With DFT-PBEsol, we obtain for Al1 N2 V4 Zn1 (P-6m2) an electron-phonon resistivity at 300 K of 27 uOhm cm.